| Compound | Space group | Case | Method | Remark | Result |
|---|---|---|---|---|---|
| wet-etch step in which aqueous HF₂⁻ breaks the Ge-Si bond of the SiGe cluster model Ge(OH)F₂-SiH₃ | - | 3 extra explicit H2O, [etchant] = 1 M, associative alternative to the lowest pathway found | r²SCAN-D4/SMD//B3LYP-D4 | this method missed its lab check; rough, as a constrained structure stands in for a saddle; ωB97M-V's barriers for Ge and SiGe are far above those from measured etch rates | overall free-energy barrier ΔG‡ (25 °C, largest climb from the reactants or any earlier minimum) 149.2 kJ mol⁻¹ |
| polar orthorhombic (Pca21) Hf0.75Zr0.25O2 with Si on 3.12% of the cation sites | - | stress-free, one quasi-random Hf23Zr8SiO64 cell, uniform polarization reversal with oxygen crossing the cation planes, through Pbcm | HSE06 on r²SCAN+rVV10 geometries | - | theoretical bandgap energy (at the transition state) 5.57 eV |
| amorphous InGaZnO_x (In/Ga/Zn molar ratio 1/1/4) | - | Ga atom (neighbours O at 1.89, 1.90, 1.94, 1.98 and 2.08 Å; nearest metal Zn at 3.20 Å; 2.57 Å from the defect) at interstitial H (charge +1; as a hydroxyl; nearest metals Zn at 2.3 Å, Ga at 2.4 Å, Zn at 2.5 Å, Ga at 2.6 Å and Zn at 3.1 Å) | r²SCAN ΔSCF | not checked against measurements; a learned potential made the glass; includes a lasting rearrangement of the glass; without the cell's charged background, about 0.2 eV higher per unit of positive charge | Ga 2p core-level shift (CLS) from the mean Ga binding energy in the pristine film 0.49 eV |
| AlH(CH₃)₂* → Al(CH₃)₂* + H*, Al/Ni-terminated NiAl(110), 1.2 iPr-dad nm⁻² precoverage | - | 1.64 nm² cell, iPr-dad: 1,4-diisopropyl-1,4-diazabutadiene | rev-vdW-DF2 | - | d(Al–H) at the transition state for the bond being cleaved 2.46 angstrom; magnitude of the TS imaginary frequency with the slab atoms held fixed 329 cm-1; Q_ads^TS (Bader, net) 0.08 e; ΔZPE‡ (forward) -0.05 eV |
| InGaZnO4 | P2/m | N on O's site next to N on O's site, Ga and Zn ordered in rows, charge -1, spin 1/2, on the O site with 2 Ga and 2 Zn at a mean 2.03 Å and the O site with 2 Ga and 2 Zn at a mean 2.03 Å, about C1 symmetry, nucleus: Ga with 2 N at 1.87 to 1.94 Å and 2 O at 1.90 to 1.98 Å, 1.94 Å from the atom with the most spin | r²SCAN on HSE06 geometries | - | ⁶⁹Ga quadrupolar coupling constant CQ -39.2 MHz; net unpaired spin inside the atomic Voronoi polyhedron -0.008 electrons |
| fluorinated wurtzite ZnO(10-10), with 11.9 F per nm² | - | ligand transfer F* + CF3COOH → CF3COO* + HF, which hands CF3COO to a top Zn atom (originally bonded to 4 F and 1 O), 1.34 nm² cell | rev-vdW-DF2//r²SCAN+rVV10 | not checked against measurements; the product has a lower form; the surface is metastable, as it has a lower form | reaction energy from the separated reactants to the separated products -0.03 eV; desorption energy of the volatile product 0.47 eV |
| dissociative electron attachment to gas-phase PtCl₂(CO)₂ producing PtCl₂(CO)⁻ and CO | - | - | CCSD(T)//ωB97X-D3(BJ) | not checked against measurements | minimum energy thermochemically required for the reaction at 0 K -1.41 eV |
| gas-phase ligand exchange Ru(C2H5)Cp(CO)2 + Al(CH3)3 → Ru(C2H5)(CH3)(CO)2 + Al(CH3)2Cp | - | - | PBE0-D3(BJ)//ωB97X-D3(BJ) (ωB97X-V for some structures) | not checked against measurements | ΔH_rxn at 298 K 165.1 kJ mol⁻¹ |